Calculated properties

When Mn$_{2}$SiN$_{3}$ (Cc) is calculated with DFT-r2SCAN, the max. atomic moment is 3.66 μB, the magnetic polarization J is 0.00 T and the magnetic energy difference ΔE = E$_{other}$ − E$_{FM}$ (lowest-energy other order) is -266 meV per magnetic atom.